{"compound": "Y9Fe4Ni2", "space_group": "P-1", "system": "(111) surface", "method": "DFT-r2SCAN", "work function [eV]": 3.2}
{"compound": "MoN2 (molybdenum dinitride)", "space_group": "P-6m2", "system": "(0001) face", "method": "DFT-r2SCAN", "work function [eV]": 6.7}
{"compound": "(01-12) AlFe8 surface", "space_group": "R-3", "method": "DFT-r2SCAN", "work function [eV]": 4.2}
{"compound": "LaScCo2C2", "space_group": "P-4m2", "system": "(001) surface, no spin", "method": "DFT-PBEsol", "work function [eV]": 2.0}
{"compound": "(100) CuIrZn3 surface", "space_group": "Cmmm", "method": "DFT-r2SCAN", "work function [eV]": 4.0}
{"compound": "(0001) Ca2La3O13V3 surface", "space_group": "P63/m", "method": "DFT-r2SCAN", "work function [eV]": 2.8}
{"compound": "(110) Co6PdPt surface", "space_group": "Fm-3m", "method": "DFT-PBEsol", "work function [eV]": 4.7}
{"compound": "(103) C2Hf2NTa surface", "space_group": "Immm", "method": "DFT-r2SCAN", "work function [eV]": 3.0}
{"compound": "(101) BeCu3Te4 surface", "space_group": "I-42m", "method": "r2SCAN+rVV10", "work function [eV]": 5.1}
{"compound": "(001) BC2NiY2 surface", "space_group": "P4/nmm", "system": "spin polarisation off", "method": "DFT-r2SCAN", "work function [eV]": 3.8}
{"compound": "(120) AsGa2Ni3 surface", "space_group": "Pnma", "system": "spin polarisation off", "method": "DFT-r2SCAN", "work function [eV]": 4.7}
{"compound": "(10-10) HfNi9Ti2 surface", "space_group": "P63/mmc", "system": "spin polarisation off", "method": "DFT-r2SCAN", "work function [eV]": 4.9}
{"compound": "LaMn2SiC", "space_group": "Cmcm", "system": "(041) surface", "method": "DFT-r2SCAN", "work function [eV]": 3.2}
{"compound": "(121) BOTi3 surface", "space_group": "Pnma", "method": "DFT-r2SCAN", "work function [eV]": 3.1}
{"compound": "(010) InSn2V9 surface", "space_group": "Cmcm", "method": "DFT-r2SCAN", "work function [eV]": 4.7}
{"compound": "Sc4As3", "space_group": "Pnma", "system": "(001) surface", "method": "r2SCAN+rVV10", "work function [eV]": 3.5}